Relaxed structures from a DFT study of Al on Si's site next to C on N's site in Si3N4 (P63/m)

They can include metastable forms and reference structures, such as a clean host or a free molecule. Learned potentials proposed many of the starting structures, and made any amorphous part.

A periodic cell (AlCN95Si71, charge -1, net moment 1 μB), relaxed in DD-r2SCAN (24.8% exact exchange):
168
Lattice="0 -13.1054 0 11.3496 -6.5527 0 -3.7832 6.5527 11.5686" pbc="T T T"
N 8.575 -15.258 0.731
Si 5.365 -14.616 0.728
Si 9.976 -14.257 0.726
N 5.188 -12.902 0.72
N 1.358 -11.155 0.717
N 8.935 -11.144 0.734
Si -0.216 -10.45 0.721
Si 7.355 -10.433 0.732
N -0.008 -8.743 0.71
N 4.788 -8.72 0.677
N 7.565 -8.729 0.708
Si 1.572 -8.068 0.707
Si 9.15 -8.06 0.726
Si 6.181 -7.682 0.708
N 1.403 -6.35 0.716
N 8.982 -6.342 0.72
N 5.156 -4.545 0.703
Si 3.574 -3.883 0.719
N 1.028 -2.183 0.711
N 3.78 -2.176 0.726
Si 2.406 -1.15 0.719
N 3.77 -10.954 2.122
Si 3.969 -9.236 2.119
N 2.388 -8.528 2.145
N 6.212 -6.684 2.059
Si 5.994 -5.024 2.146
N 10.335 -17.494 2.169
Si 7.779 -15.748 2.18
N 6.199 -15.053 2.174
N 2.363 -13.324 2.168
N 9.972 -13.32 2.169
Si 5.159 -11.956 2.167
Si 2.192 -11.608 2.162
Si 9.775 -11.607 2.172
N 6.555 -10.944 2.174
N 10.025 -8.492 2.152
Si 1.386 -5.413 2.168
Si 8.928 -5.401 2.169
N 0.01 -4.379 2.165
N 2.78 -4.393 2.168
N 7.578 -4.339 2.174
Si 0.225 -2.673 2.159
N 8.581 -15.243 3.621
Si 5.365 -14.613 3.619
Si 9.99 -14.254 3.621
N 5.176 -12.898 3.617
N 1.369 -11.153 3.612
N 8.944 -11.209 3.618
Si -0.209 -10.45 3.614
Si 7.389 -10.445 3.616
C 4.775 -8.752 3.616
N 7.695 -8.802 3.613
N 0.004 -8.744 3.617
Si 1.594 -8.081 3.615
Si 9.195 -8.076 3.612
Al 6.311 -7.637 3.615
N 1.418 -6.359 3.615
N 8.968 -6.35 3.614
N 5.17 -4.583 3.616
Si 3.592 -3.902 3.616
N 1.028 -2.192 3.61
N 3.786 -2.189 3.615
Si 2.408 -1.163 3.611
Si 5.159 -11.957 5.066
Si 2.192 -11.609 5.062
N 3.77 -10.954 5.108
N 6.555 -10.944 5.058
Si 3.97 -9.237 5.112
N 2.388 -8.528 5.085
N -1.377 -6.767 5.073
Si 1.386 -5.413 5.062
Si 8.929 -5.401 5.059
Si -1.575 -5.055 5.063
Si 5.994 -5.023 5.087
N 0.009 -4.38 5.061
N 2.78 -4.394 5.064
N 7.578 -4.338 5.062
Si 0.225 -2.673 5.06
Si 7.78 -2.642 5.063
N -1.325 -1.94 5.071
N 6.2 -1.947 5.064
N 2.364 -0.219 5.053
N -1.015 2.165 5.059
N 6.212 -6.683 5.171
N 8.575 -15.257 6.514
N 5.189 -12.903 6.514
N 1.358 -11.154 6.506
N 8.934 -11.146 6.502
Si -0.215 -10.449 6.507
Si 7.353 -10.433 6.501
N -0.007 -8.743 6.526
N 7.564 -8.729 6.518
Si 1.573 -8.067 6.523
Si 9.148 -8.06 6.496
Si -1.373 -7.704 6.517
Si 6.18 -7.681 6.521
N 1.403 -6.35 6.515
N 8.982 -6.342 6.508
N 5.157 -4.544 6.53
Si 3.575 -3.883 6.514
N 1.028 -2.184 6.506
N 3.781 -2.177 6.504
Si 5.366 -1.511 6.511
Si 2.406 -1.151 6.501
N 4.788 -8.72 6.555
N -0.005 -4.371 7.948
Si 0.204 -2.664 7.941
N -1.371 -1.961 7.945
N 2.376 -0.203 7.939
Si 5.155 -11.954 7.955
N 3.778 -10.922 7.972
N 6.552 -10.94 7.95
Si 3.988 -9.212 7.981
N 2.405 -8.518 7.97
N -1.403 -6.755 7.959
N 6.151 -6.752 7.988
Si 1.372 -5.402 7.956
Si -1.589 -5.039 7.95
Si 5.978 -5.039 7.963
N 2.768 -4.387 7.958
N 7.565 -4.367 7.957
Si 7.771 -2.661 7.953
N 6.197 -1.957 7.958
Si -2.412 1.15 7.951
Si 2.196 1.512 7.95
N -1.02 2.17 7.955
Si 7.35 -10.441 9.396
N -0.006 -8.734 9.409
N 4.792 -8.719 9.425
N 7.559 -8.734 9.4
Si 1.578 -8.063 9.41
Si -1.379 -7.7 9.402
Si 6.184 -7.699 9.414
N 1.399 -6.346 9.403
N -2.422 -4.591 9.396
N 5.15 -4.584 9.412
Si 3.572 -3.889 9.405
N 1.01 -2.168 9.376
N 3.779 -2.182 9.39
Si -2.207 -1.512 9.388
Si 5.363 -1.51 9.401
Si 2.402 -1.148 9.383
N -2.382 0.206 9.396
N 5.184 0.206 9.4
N 1.363 1.966 9.392
Si -0.213 2.663 9.398
N -2.773 4.388 9.398
Si 5.154 -11.956 10.847
N 6.547 -10.938 10.841
N -1.409 -6.755 10.845
Si 1.373 -5.399 10.848
Si -1.588 -5.039 10.841
N -0.005 -4.369 10.826
N 7.564 -4.369 10.844
Si 0.205 -2.659 10.82
Si 7.773 -2.663 10.842
N -1.379 -1.967 10.829
N 6.198 -1.958 10.844
N 2.369 -0.201 10.81
Si -2.411 1.15 10.842
Si 2.194 1.512 10.84
N -1.017 2.168 10.843
N 3.78 -10.922 10.852
Si 3.987 -9.216 10.862
N 2.412 -8.511 10.852
N 6.165 -6.754 10.858
Si 5.979 -5.038 10.854
N 2.77 -4.387 10.85

A periodic cell (AlCN95Si71, charge +1, net moment 1 μB), relaxed in r2SCAN:
168
Lattice="0 -13.173 0 11.4081 -6.5865 0 -3.8027 6.5865 11.6245" pbc="T T T"
N 8.623 -15.334 0.721
Si 5.391 -14.689 0.727
Si 10.031 -14.331 0.714
N 5.225 -12.961 0.733
N 1.369 -11.208 0.721
N 8.977 -11.213 0.731
Si -0.207 -10.494 0.713
N 0.002 -8.78 0.687
N 4.814 -8.767 0.719
Si 1.591 -8.103 0.712
Si 6.206 -7.723 0.718
N 1.41 -6.38 0.721
N 9.033 -6.368 0.729
N 5.182 -4.575 0.704
Si 3.591 -3.902 0.72
N 0.997 -2.17 0.737
N 3.793 -2.185 0.729
Si 2.408 -1.155 0.73
Si 7.397 -10.498 0.757
N 7.597 -8.776 0.842
Si 9.189 -8.09 0.759
N 6.224 -6.724 2.086
N 10.391 -17.563 2.168
Si 7.821 -15.819 2.18
N 6.231 -15.134 2.18
N 2.38 -13.384 2.18
N 10.018 -13.385 2.17
Si 5.165 -12.025 2.19
Si 2.197 -11.664 2.175
Si 9.827 -11.67 2.169
N 3.787 -10.996 2.162
N 6.587 -10.988 2.225
Si 3.995 -9.283 2.168
N 2.416 -8.567 2.163
N 10.01 -8.555 2.231
Si 1.39 -5.436 2.176
Si 8.985 -5.397 2.166
Si 6.025 -5.029 2.151
N -0.001 -4.396 2.185
N 2.788 -4.415 2.173
N 7.616 -4.356 2.179
Si 0.21 -2.685 2.192
N 8.624 -15.316 3.635
Si 5.39 -14.708 3.632
Si 10.042 -14.327 3.629
N 5.164 -12.992 3.626
N 1.363 -11.214 3.63
N 8.987 -11.249 3.639
Si -0.211 -10.494 3.626
N 0.006 -8.782 3.624
N 4.769 -8.836 3.628
Si 1.598 -8.114 3.626
Al 6.083 -7.616 3.627
N 1.422 -6.388 3.629
N 9.025 -6.33 3.632
N 5.19 -4.587 3.619
Si 3.594 -3.916 3.627
N 1.058 -2.207 3.622
N 3.804 -2.205 3.637
Si 2.436 -1.16 3.626
Si 7.373 -10.633 3.717
Si 9.308 -8.012 3.71
C 7.729 -8.874 4.403
Si 5.11 -12.096 5.102
Si 2.183 -11.673 5.086
N 6.569 -11.19 5.119
N 3.776 -11.013 5.103
Si 3.988 -9.303 5.073
N 2.42 -8.57 5.089
N -1.385 -6.8 5.091
Si 1.404 -5.45 5.086
Si 8.973 -5.381 5.086
Si -1.552 -5.088 5.088
Si 6.01 -4.99 5.097
N 0.023 -4.399 5.085
N 2.795 -4.419 5.089
N 7.608 -4.344 5.09
Si 0.305 -2.701 5.091
Si 7.821 -2.634 5.089
N 6.229 -1.956 5.094
N -1.205 -1.873 5.106
N 2.382 -0.221 5.085
N -1.02 2.192 5.087
N 6.154 -6.682 5.155
N 7.644 -8.826 5.974
N 1.362 -11.214 6.54
N 9.005 -11.208 6.536
Si 7.395 -10.628 6.495
Si -0.211 -10.495 6.541
N 0.003 -8.784 6.546
N 4.832 -8.795 6.528
Si 1.593 -8.111 6.541
Si -1.373 -7.745 6.548
Si 6.142 -7.688 6.482
N 1.418 -6.387 6.543
N 9.002 -6.368 6.533
N 3.801 -2.202 6.547
Si -2.108 -1.465 6.495
Si 2.438 -1.154 6.546
N 8.622 -15.33 6.551
N 5.159 -13.004 6.57
N 5.181 -4.564 6.56
Si 3.583 -3.909 6.552
N 1.066 -2.21 6.558
Si 5.39 -1.544 6.558
Si 5.167 -12.026 7.993
N 3.8 -10.979 7.993
N 6.591 -10.985 7.965
Si 4.009 -9.267 7.994
N 2.432 -8.556 7.993
N -1.405 -6.797 8
N 6.222 -6.818 7.968
Si 1.389 -5.439 7.998
Si -1.578 -5.081 8.002
Si 6.019 -5.066 7.986
N 0.002 -4.4 7.988
N 2.783 -4.414 8.005
N 7.607 -4.391 7.993
Si 0.221 -2.693 7.987
Si 7.815 -2.671 8.002
N -1.392 -1.982 7.961
N 6.229 -1.977 8.012
N 2.393 -0.206 7.991
Si -2.421 1.166 7.998
Si 2.205 1.516 7.99
N -1.022 2.18 7.992
N 7.608 -8.786 9.328
Si 7.405 -10.506 9.428
N 0.001 -8.781 9.445
N 4.821 -8.767 9.442
Si 1.593 -8.105 9.448
Si 6.217 -7.751 9.43
N -2.425 -4.62 9.44
N 5.174 -4.642 9.442
N 1.004 -2.173 9.436
Si -2.211 -1.512 9.428
Si 2.414 -1.158 9.438
N -2.392 0.206 9.44
N 5.228 0.21 9.448
N 1.373 1.971 9.439
Si -0.209 2.676 9.445
Si -1.383 -7.747 9.454
N 1.415 -6.379 9.454
Si 3.594 -3.918 9.458
N 3.8 -2.198 9.47
Si 5.392 -1.519 9.462
N -2.792 4.412 9.458
Si 5.19 -12.01 10.896
N 3.806 -10.977 10.896
N 6.589 -10.981 10.879
Si 4.009 -9.259 10.9
N 2.427 -8.553 10.9
N -1.415 -6.794 10.902
N 6.21 -6.801 10.881
Si 1.385 -5.427 10.906
Si -1.591 -5.072 10.9
Si 6.013 -5.077 10.896
N -0.002 -4.393 10.891
N 2.787 -4.398 10.921
N 7.6 -4.393 10.9
Si 0.204 -2.676 10.892
Si 7.802 -2.675 10.908
N -1.387 -1.976 10.877
N 6.21 -1.978 10.926
N 2.394 -0.209 10.878
Si -2.421 1.159 10.897
Si 2.211 1.52 10.891
N -1.024 2.181 10.894

A periodic cell (AlCN95Si71, charge -1, net moment 1 μB), relaxed in r2SCAN:
168
Lattice="0 -13.173 0 11.4081 -6.5865 0 -3.8027 6.5865 11.6245" pbc="T T T"
N 8.619 -15.337 0.735
Si 5.393 -14.691 0.731
Si 10.028 -14.33 0.73
N 5.216 -12.969 0.724
N 1.364 -11.212 0.721
N 8.981 -11.201 0.737
Si -0.217 -10.504 0.724
Si 7.393 -10.486 0.735
N -0.008 -8.788 0.713
N 4.813 -8.765 0.681
N 7.604 -8.774 0.712
Si 1.581 -8.109 0.711
Si 9.197 -8.102 0.73
Si 6.212 -7.721 0.712
N 1.411 -6.383 0.719
N 9.029 -6.376 0.724
N 5.182 -4.569 0.707
Si 3.593 -3.903 0.722
N 1.033 -2.193 0.714
N 3.8 -2.187 0.729
Si 2.418 -1.156 0.722
N 3.79 -11.01 2.132
Si 3.991 -9.282 2.133
N 6.242 -6.72 2.071
N 10.388 -17.585 2.179
Si 7.819 -15.83 2.19
N 6.232 -15.13 2.185
N 2.375 -13.392 2.178
N 10.023 -13.388 2.179
Si 5.186 -12.018 2.178
Si 2.203 -11.668 2.172
Si 9.825 -11.667 2.183
N 6.589 -11.001 2.184
N 2.4 -8.571 2.156
N 10.078 -8.536 2.163
Si 1.393 -5.441 2.179
Si 8.975 -5.429 2.18
Si 6.024 -5.051 2.156
N 0.01 -4.402 2.176
N 2.794 -4.417 2.178
N 7.617 -4.362 2.185
Si 0.227 -2.686 2.169
N 8.626 -15.321 3.639
Si 5.393 -14.688 3.636
Si 10.041 -14.327 3.638
N 5.204 -12.965 3.634
N 8.989 -11.267 3.635
N 1.376 -11.211 3.63
Si -0.21 -10.504 3.631
Si 7.426 -10.498 3.634
N 0.004 -8.789 3.635
C 4.8 -8.8 3.633
N 7.734 -8.846 3.63
Si 1.603 -8.123 3.633
Si 9.242 -8.117 3.629
Al 6.339 -7.681 3.633
N 1.426 -6.392 3.633
N 9.015 -6.383 3.632
N 5.196 -4.607 3.634
Si 3.611 -3.922 3.634
N 1.033 -2.202 3.627
N 3.806 -2.2 3.633
Si 2.42 -1.169 3.628
Si 5.186 -12.018 5.091
Si 2.204 -11.669 5.087
N 3.79 -11.011 5.134
N 6.589 -11.001 5.083
Si 3.992 -9.283 5.134
N 2.401 -8.571 5.11
N -1.385 -6.802 5.098
Si 1.393 -5.44 5.087
Si 8.975 -5.429 5.083
Si -1.583 -5.081 5.088
Si 6.025 -5.051 5.112
N 0.009 -4.402 5.086
N 2.795 -4.417 5.089
N 7.617 -4.361 5.087
Si 0.226 -2.687 5.085
Si 7.82 -2.656 5.087
N 6.233 -1.957 5.088
N -1.331 -1.949 5.096
N 2.375 -0.219 5.077
N -1.02 2.176 5.084
N 6.241 -6.719 5.194
N 8.62 -15.336 6.545
N 5.217 -12.97 6.545
N 1.365 -11.212 6.537
N 8.979 -11.203 6.534
Si -0.216 -10.503 6.538
Si 7.391 -10.486 6.532
N 7.602 -8.774 6.549
Si 9.196 -8.102 6.528
Si -1.38 -7.744 6.548
N 1.411 -6.383 6.546
N 9.028 -6.375 6.539
Si 3.593 -3.904 6.546
N 1.033 -2.195 6.537
N 3.801 -2.188 6.536
Si 5.394 -1.519 6.543
Si 2.418 -1.157 6.532
N -0.007 -8.787 6.558
N 4.813 -8.765 6.586
Si 1.582 -8.108 6.555
Si 6.211 -7.721 6.553
N 5.183 -4.568 6.562
Si 5.182 -12.016 7.993
N 3.798 -10.979 8.011
N 6.585 -10.997 7.989
Si 4.009 -9.26 8.019
N 2.418 -8.562 8.008
N -1.41 -6.789 7.997
N 6.183 -6.787 8.026
Si 1.38 -5.43 7.995
Si -1.598 -5.065 7.989
Si 6.009 -5.064 8.002
N -0.005 -4.393 7.986
N 2.782 -4.41 7.997
N 7.604 -4.39 7.995
Si 0.205 -2.678 7.979
Si 7.812 -2.674 7.992
N -1.378 -1.971 7.984
N 6.23 -1.967 7.996
N 2.388 -0.204 7.977
Si -2.424 1.156 7.989
Si 2.207 1.52 7.989
N -1.025 2.181 7.993
Si 7.388 -10.495 9.441
N 7.598 -8.779 9.445
Si -1.386 -7.74 9.447
N 1.407 -6.379 9.448
N -2.435 -4.615 9.441
N 1.015 -2.179 9.422
N 3.798 -2.193 9.436
Si -2.218 -1.52 9.433
Si 5.391 -1.518 9.447
Si 2.414 -1.154 9.428
N -2.394 0.206 9.442
N 5.211 0.206 9.445
N 1.37 1.976 9.437
Si -0.214 2.677 9.444
N -2.787 4.412 9.443
N -0.006 -8.779 9.454
N 4.816 -8.763 9.471
Si 1.587 -8.104 9.455
Si 6.215 -7.738 9.46
N 5.176 -4.608 9.458
Si 3.59 -3.909 9.451
Si 5.18 -12.018 10.899
N 3.799 -10.978 10.905
N 6.581 -10.995 10.893
Si 4.007 -9.263 10.914
N 2.425 -8.555 10.905
N -1.416 -6.79 10.897
N 6.196 -6.788 10.911
Si 1.38 -5.427 10.9
Si -1.596 -5.065 10.893
Si 6.009 -5.064 10.907
N -0.005 -4.392 10.879
N 2.784 -4.41 10.903
N 7.603 -4.392 10.896
Si 0.206 -2.672 10.873
Si 7.813 -2.676 10.894
N -1.386 -1.976 10.882
N 6.231 -1.968 10.897
N 2.38 -0.202 10.863
Si -2.423 1.156 10.894
Si 2.205 1.52 10.892
N -1.022 2.178 10.896
